Simulation summary

crystal	space group	method	remark	formation energy [eV atom⁻¹]	measured
Ti8Co3Ni	C2/m, #12	HSE	doubtful	-0.3	-
MgIrP	P21/c	PET-MAD-S 1.6 (machine-learned potential)	-	-0.7	-
strontium zirconate	C2/c, #15	SevenNet-0 (machine-learned potential)	-	-3.2	SrZrO3 (Pnma): formation enthalpy -1767.3 kJ/mol (298 K)
HfVS2Te2	P2/m, #10	LDA	doubtful: it includes the strain energy of another functional's geometry	-0.9	-